First-principles data

| Compound | Space group | Case | Theory | Remark | Result |
|---|---|---|---|---|---|
| gas-phase reaction Li(OtBu) → Li(OH) + Me2C=CH2 | - | - | ωB97M(2)//PBE0-D3(BJ) | not checked against measurements | ΔH^‡(298 K), single step 247.0 kJ/mol |
| the gas-phase reaction GeH2Me2 → GeHMe2 + H | - | - | PBE0-D3(BJ) | - | reactant Ge-H distance to the leaving group 1.535 Å; total Wiberg-Mayer bond order to the leaving ligand 0.95; relaxed stretching force constant of the bond being broken 260 N/m; atoms-in-molecules (AIM) charge on the leaving ligand in the reactant -0.37 e; electronic dissociation energy to frozen fragments 361 kJ/mol |
| low-density a-InGaZnO4 (ρ = 4.75 g/cm³) | - | O atom (bonded to 2 In and 1 Ga at 1.86 to 2.11 Å), quenched sample no. 3, free of defects | LAK on r²SCAN geometries | such values missed their lab check; a learned potential made the glass | C_Q(¹⁷O) 4.35 MHz |
| In-substituted Si (Fd-3m, dopant site fraction 3.12%, dopant density 1.5×10²¹ cm⁻³) | - | periodically doped with neutral impurities, r2SCAN cell parameters from before doping, excluding SOC | LAK on r²SCAN geometries | the same calculation in HSE06 missed its lab check; the mass is rough, as the band is strongly mixed | hole optical mass 0.418 m_0; Drude plasma frequency 2.26 eV |
| reaction Ni(acac)2* → Ni(CH3C(O)CC(CH3)O)(acac)* + H* on Al/Ni-terminated NiAl(110) precovered with 12.2 Al per nm² | - | 1.64 nm² cell, acac: acetylacetonate | harmonic transition-state theory on rev-vdW-DF2 | this method missed its lab check on clean surfaces' barriers; may be too fast, as any rise to the separated fragments isn't counted | base-10 logarithm of the reactive sticking coefficient at 300 °C 0.0 |
| substitutional F at the O site in a-InGaZnO with In:Ga:Zn = 3:2:1 | - | O site originally coordinated by two Ga (1.85, 1.97 Å) and two In (2.25, 2.63 Å), Fermi level at the CBM, relative to ½F2 and ½O2 | DD-PBE0 | a learned potential made the glass; not checked against measurements; one site in one model | E_form, charge state +1 -0.13 eV; E_form, charge state -1 0.40 eV |
| bare Ru(0001) | - | I atom (bonded to C, and to 3 Ru of the surface) of intact adsorbed EtI, coverage 0.99 per nm² | PBEsol ΔSCF on r²SCAN+rVV10 geometries | not checked against measurements; at best metastable, as a reacted form is lower | core-level I 3d5/2 binding-energy shift (relative to I bonded to C in gaseous EtI, after adding the adsorbate-free surface's work function) -0.60 eV |
| reaction MoOCl4(g) + 4 Zn(C2H5)2(g) → Mo(s) + 4 Zn(C2H5)Cl(g) + 7/2 C2H4(g) + CO(g) + 3 H2(g) | - | - | r²SCAN+rVV10//rev-vdW-DF2 | this method missed its lab check, putting depositions too far uphill | ΔE_rxn (electronic) 2.17 eV; thermodynamic driving force as ΔG of reaction at 200 °C, each gas at 1 bar -2.85 eV; thermodynamic driving force as ΔG of reaction at 300 °C, each gas at 1 bar -3.73 eV; thermodynamic driving force as ΔG of reaction at 400 °C, each gas at 1 bar -4.61 eV |
| the reaction SiCl2F2* → SiClF2* + Cl* on Si-terminated IrSi(011) (axes b < a < c) | - | - | rev-vdW-DF2 | - | transition-state Si–Cl bond length for the bond being broken 2.14 Å; magnitude of the imaginary vibrational wavenumber at the saddle point, slab kept rigid 133 cm⁻¹; transition-state net Bader charge of the adsorbate -0.25 e; zero-point energy contribution to the forward activation barrier -0.03 eV |
| gas-phase reaction WOBr → WBr + O | - | - | r²SCAN-D4//PBE0-D3(BJ) | not checked against measurements | reaction enthalpy at 298 K 731.0 kJ/mol |
| dried amorphous SiO2, with strained, exposed Si and 1.4 free OH per nm² | - | reaction O-H* + Ru(tmm)(CO)3 → O-Ru(CO)3(tmm·H)* (Ru(tmm)(CO)3 = tricarbonyl(trimethylenemethane)ruthenium), 1.45 nm² cell, gas at 10 Pa | transition-state theory on optB88-vdW//r²SCAN+rVV10 | r2SCAN+rVV10 missed its lab check on sticking probabilities; a lower path may exist; one patch of a glass that a learned potential made; the product can fall back, so it assumes a further step that takes 1 s; the saddle covers only part of the step; the saddle may be that of another motion; the slab has a lower form | lg(r_net / s⁻¹) per site, competing pathways excluded, T = 150 °C -2.3; lg(r_net / s⁻¹) per site, competing pathways excluded, T = 250 °C -4.5; lg(r_net / s⁻¹) per site, competing pathways excluded, T = 350 °C -6.0; lg(r_net / s⁻¹) per site, competing pathways excluded, T = 450 °C -7.1 |
| gas-phase dissociative ionization e⁻ + GaMe2(GeH3) → GaMe(GeH3) + CH3⁺ + 2 e⁻ | - | - | r²SCAN-D4//ωB97X-D3(BJ) | not checked against measurements | thermochemical onset at 0 K 13.05 eV |
| single substitutional Zn impurity in the surface plane of Rh(110) | - | - | r²SCAN+rVV10 on rescaled rev-vdW-DF2 geometries | the same calculation in rev-vdW-DF2 missed its lab check on pure metals | substitutional energy of Zn at the Rh site (μ_Zn and μ_Rh from the pure solids) -1.41 eV; energy change on moving the impurity to this site from an equivalent site 5.2 Å below the surface -0.79 eV |
| O2 adsorbed on clean Ge(100)-(2×2), primitive cell, buckled dimers | - | molecular adsorbate, areal density 0.78 nm⁻² | ωB97M-V//r²SCAN+rVV10 | the same calculation in r2SCAN+rVV10 missed its lab check; at best metastable, as a reacted form is lower in r2SCAN+rVV10 | electronic adsorption energy ΔE_ads, exothermic negative -1.81 eV |
| rutile tin dioxide | P4_2/mnm | N–N defect pair (N_O–N_O), global-minimum configuration found for each charge state | HSE06 hybrid DFT | the supercell may bias an open shell's anisotropy; not checked against measurements | change in defect formation energy at -1.5% volumetric strain under hydrostatic deformation, charge state 0 117 meV; change in defect formation energy at +1.5% volumetric strain under hydrostatic deformation, charge state 0 -113 meV; strain-induced shift in formation energy under -2% in-plane biaxial strain on (001), charge state q = 0 207 meV; strain-induced shift in formation energy under +2% in-plane biaxial strain on (001), charge state q = 0 -170 meV; ΔE_form (-1% strain, uniaxial stress ∥ [100], q = 0, most stable orientation) 16 meV; ΔE_form (+1% strain, uniaxial stress ∥ [100], q = 0, most stable orientation) -23 meV |
| alpha-Al2O3 | R-3c | C on Al's site next to C on Al's site, charge +2, Ci symmetry, atom: one of the defect's two C, with 3 O as neighbours | r2SCAN meta-GGA | - | Einstein frequency along the stiffest axis (all other atoms fixed) 1297 cm⁻¹; Einstein wavenumber along the intermediate principal axis (all other atoms fixed) 1172 cm⁻¹; Einstein wavenumber along the softest principal axis (all other atoms fixed) 733 cm⁻¹ |
| gas-phase ion-pair dissociation e⁻ + GeClI → GeI⁺ + Cl⁻ + e⁻ | - | - | CCSD(T)//ωB97X-D3(BJ) | not checked against measurements | thermochemical onset at 0 K 7.54 eV |
| N_O in an amorphous-SiO2 stack between Ru(0001) electrodes carrying 1.1×10¹⁴ additional O per cm² | - | interface #1, 6.9 Å from the electrode's outermost atomic layer, in amorphous SiO2, CN = 2 (Si), 10.5×10¹³/cm² | r2SCAN meta-GGA | one site in one model; not checked against measurements | defect formation energy for electrons exchanged with the electrode Fermi level, with respect to N2 and O2 molecules 4.98 eV |
| gas-phase reaction Zr(MeCp)I3 → Zr(MeCp)I2 + I | - | - | PBE0-D3(BJ) | not checked against measurements | bond dissociation enthalpy at 298 K 313.0 kJ/mol; reaction entropy at a temperature of 298 K and a pressure of 1 bar 149 J/(mol K) |
| TaIrTe4 | Pmn21 | r2SCAN structure, axes a < b < c | r²SCAN with spin–orbit coupling | without dispersion, so weakly bound layers or chains may lie too far apart; its Fermi surface is small, so slight doping could change this greatly | ballistic-limit conductance per cross-sectional area, current crossing the (001) plane 0.0105 ×10¹⁵ S/m²; ballistic-limit conductance per cross-sectional area, current crossing the (100) plane 0.0452 ×10¹⁵ S/m²; ballistic-limit conductance per cross-sectional area, current crossing the (010) plane 0.00612 ×10¹⁵ S/m²; ballistic-limit conductance per cross-sectional area, current crossing the (110) plane 0.0433 ×10¹⁵ S/m²; ballistic-limit conductance per cross-sectional area, current crossing the (101) plane 0.0438 ×10¹⁵ S/m²; ballistic-limit conductance per cross-sectional area, current crossing the (011) plane 0.00865 ×10¹⁵ S/m² |
| dissociative electron attachment to gas-phase ZrH3Cl yielding ZrH2Cl⁻ + H | - | - | r²SCAN-D4//ωB97X-D3(BJ) | not checked against measurements; a ground state's spin is unsure | thermochemical onset at 0 K 1.83 eV |
| the reaction cyclo[CCH2CH2CCHCH2CH2CH]* + O* → cyclo[CCCH2CH2CCHCH2CH2]* + OH* on Ir(211) | - | - | rev-vdW-DF2 | not checked against measurements | ΔrE for separately adsorbed species -0.59 eV |
| yttrium nickel germanide YNi2Ge2 | I4/mmm | - | RPBE | not checked against measurements | Fermi surface area (both spin channels included) 26.7 Å⁻²; vF (Fermi-surface average) 5.05 ×10⁵ m/s; N(EF) 0.674 states/(eV atom) |
| 6-atom Sb cluster on H-passivated Si(111) with one H per surface Si atom | - | adsorption only, no surface reaction | rev-vdW-DF2 | the same calculation in r2SCAN+rVV10 missed its lab check; rests on an intact structure that is metastable against reacting with the surface; the flat form isn't level | energy of the heaped or upright form less the flat-lying form -1.74 eV |